First-principles data

amorphous Al2O3 surface bearing 7.2 OH groups per nm², reaction O-H* + MoCl5 → O-MoCl4* + HCl at a full inhibitor layer of phenol (bound by phenol + OH* → C6H5O* + H2O; 3.6 per nm²), less one molecule per cell,, in-plane cell area 1.11 nm²
functional: HSE06-D3(BJ)//r2SCAN+rVV10
remark: not checked against measurements; one patch of a glass that a learned potential made; the slab has a lower form
transition-state energy relative to the separated reactants: -0.37 eV
transition-state energy relative to the adsorbed state: 1.13 eV
inhibitor-induced shift in transition-state energy (inhibited minus uninhibited surface, each at its best site): 1.08 eV
reaction energy before product desorption, relative to the separated reactants: -1.03 eV
overall reaction energy, separated reactants to separated products: -0.94 eV

AlI(ads) on CoAl(110) with Al/Co termination
functional: RPBE//rev-vdW-DF2
remark: the same calculation in rev-vdW-DF2 missed its lab check
E_ads (negative if bound): -2.67 eV
formation energy relative to Al(s), HI(g) and H2(g): -2.26 eV

CHC(O)CHC(C)O* dissociation to CC(O)CHC(C)O* + H* at the (211) surface of rhodium
functional: harmonic transition-state theory on RPBE//rev-vdW-DF2
log10 of the rate constant of the forward reaction in s⁻¹ at 200 °C: 9.3
log10 of the rate constant of the forward reaction in s⁻¹ at 300 °C: 10.0
log10 of the rate constant of the forward reaction in s⁻¹ at 400 °C: 10.6
log10 of the reverse rate constant in s⁻¹ at 300 °C, per site at unit coverages: 3.7

reaction cyclo[C(CHCH3)CHCHCHCH]* → cyclo[C(CH)CHCHCHCH]* + CH3* on Ni-terminated δ-Ni2Si(100) (axes b < a < c)
functional: rev-vdW-DF2
remark: not checked against measurements
Δ_rE for separately adsorbed species: 0.74 eV

vacuum-separated Hf0.5Zr0.5O2 (010) slab containing 6 cation planes and constructed from the non-centrosymmetric orthorhombic structure (space group Pca2_1), polar c axis, layer-by-layer Hf/Zr ordering, 2 adsorbed NH3 per face per 27 Å² surface unit cell
functional: r2SCAN+rVV10
remark: not checked against measurements
expansion (+) or contraction (−) of the 1–2 cation layer spacing relative to bulk (numbering starts at the outermost layer, both faces averaged): -2.7 %
expansion (+) or contraction (−) of the 2–3 cation layer spacing relative to bulk (numbering starts at the outermost layer, both faces averaged): 0.2 %
expansion (+) or contraction (−) of the 3–4 cation layer spacing relative to bulk (numbering starts at the outermost layer, both faces averaged): -0.6 %

O-site N dopant in amorphous InGaZnO (In/Ga/Zn = 3/1/1), O site originally coordinated by three Zn (1.96, 2.06, 2.14 Å) and one In (2.08 Å)
functional: r²SCAN
remark: a learned potential made the glass; not checked against measurements, and a related check on crystals missed; one site in one model; in a larger cell the conduction band may take its electrons
(+1/−1) level relative to the valence band maximum: 1.16 eV

low-density a-InGaZnO4 (ρ = 5.53 g/cm³), Ga atom (bonded to 4 O at 1.81 to 1.89 Å), non-defective cell, melt-quench realization 6
functional: LAK on r2SCAN geometries
remark: such values missed their lab check; a learned potential made the glass
⁷¹Ga C_Q: 13.2 MHz

gas-phase reaction HN(CH3)2 + Si(OCH3)(OSiH3)3 → Si(OH)(OSiH3)3 + N(CH3)3, second reactant: a molecular model of a methoxy group; surface modeled: silica
functional: r2SCAN-D4//ωB97X-D3(BJ)
remark: not checked against measurements
enthalpy of activation at 298 K (singlet pathway, from separated reactants): 224.1 kJ mol⁻¹

(benzene)(1,3-cyclohexadiene)ruthenium adsorbed on Mo(110), with half a layer of O in threefold hollows (2×1), coverage 0.89 per nm², reacted: split into RuC6H8 (on Mo and O) and C6H6 (unbound), 6 Ru-C bonds opened
functional: rev-vdW-DF2
remark: not checked against measurements; other products may be lower
reaction energy for chemisorption from the gas, with reaction at the surface (negative = exothermic): -2.02 eV

the aqueous cleavage of the B-O bond of B(OH)2-OSi(OH)3 (a cluster model of borosilicate glass) by water (helped by H2SO4), 3 further explicit waters, etchant at 1 mol/L, its parts already together, associative path
functional: r2SCAN-D4/SMD//B3LYP-D4
remark: this method missed its lab check
G(reactant complex) − G(separated reactants) at 25 °C: 15.2 kJ mol⁻¹
ΔG‡(TS1) vs. separated reactants (B–O formation, 25 °C): 43.3 kJ mol⁻¹
ΔG for forming the first intermediate, an adduct, from the separate reactants at 25 °C: 23.0 kJ mol⁻¹
Gibbs energy ΔG of the 2nd intermediate (addition complex) relative to the infinitely separated reactants at 25 °C: 43.6 kJ mol⁻¹
ΔG(separated reactants → B-O cleavage TS3) at 25 °C: 48.2 kJ mol⁻¹
free energy of the product complex with respect to the isolated reactants at 25 °C: 10.2 kJ mol⁻¹

non-crystalline Ga-Zn oxide of metal composition Ga:Zn = 1:2, Ga atom (neighbours O at 1.92, 1.93, 1.96 and 1.99 Å; H at 1.62 Å; nearest metal Zn at 2.97 Å; 1.62 Å from the defect) at an O vacancy holding two H (charge 0; as two H on metals; the missing O was bonded to 1 Ga and 3 Zn; nearest metals Zn at 1.6 Å, Ga at 1.9 Å, Zn at 1.9 Å, Zn at 3.0 Å and Zn at 3.2 Å)
functional: LAK ΔSCF on r2SCAN geometries
remark: not checked against measurements; a learned potential made the glass
XPS chemical shift ΔE_b of the Ga 2p level relative to its mean in the defect-free film: -0.22 eV

Ta (Im-3m), relaxed (112)[-1-11] shear, constant hydrostatic P = 4 GPa, stress and strain measured from the pressurized state
functional: r²SCAN
enthalpy per atom relative to the unsheared state at a shear strain of 1.4%: 0.6 meV/atom
enthalpy per atom relative to the unsheared state at a shear strain of 3.5%: 4.0 meV/atom
enthalpy per atom relative to the unsheared state at a shear strain of 7%: 16.1 meV/atom
enthalpy per atom relative to the unsheared state at a shear strain of 10.5%: 35.1 meV/atom
enthalpy per atom relative to the unsheared state at a shear strain of 14%: 58.2 meV/atom

isolated neutral Ti–Ag atom pair, lowest electronic state found, relative to the separated-atom limit
functional: scalar-relativistic ωB97M-V
remark: not checked against measurements
interaction energy at a separation of 1.2 Å: 52.50 eV
interaction energy at a separation of 1.3 Å: 34.10 eV
interaction energy at a separation of 1.4 Å: 22.26 eV
interaction energy at a separation of 1.5 Å: 14.56 eV
interaction energy at a separation of 1.6 Å: 9.586 eV
interaction energy at a separation of 1.8 Å: 3.921 eV

MgCl2 surface with (10-14) orientation, reaction Mg* + 2 Cl* + 2 H(Me2amd)(g) → Mg vacancy + Mg(Me2amd)2(g) + 2 HCl(g) (Me2amd = N,N'-dimethylacetamidinate) at a top Mg atom (originally bonded to 5 Cl), 1.56 nm² slab cell
functional: rev-vdW-DF2//r2SCAN+rVV10
remark: r2SCAN+rVV10 missed its lab check on which materials etch
ΔE_rxn per atom removed (overall reaction): 3.62 eV

the second transition state in the aqueous cleavage of the Sn-O bond of Sn(OH)3-OSn(OH)3 (a cluster model of SnO2) by HF, no further explicit waters, etchant at 1 mol/L, a path on which the metal first binds the new group; at this point: H transfer
functional: B3LYP-D4/C-PCM
length of the Sn–O bond to the leaving group: 2.082 angstrom
magnitude of the unstable-mode frequency: 1306 1/cm

aqueous reaction HOOCCOOH + Zn(OH)(OIn(OH)2(H2O))(H2O)2 → Zn(OH)(OC(O)(C(O)(OH)))(H2O)2 + In(OH)3(H2O), 1 M in pure H2O, no dissociation, no explicit solvent waters
functional: ωB97M-V/SMD//B3LYP-D4
remark: checked against only a few measurements
change in Gibbs energy on reaction at 25 °C: -12.9 kJ mol⁻¹
electronic reaction energy ΔE: 3.9 kJ mol⁻¹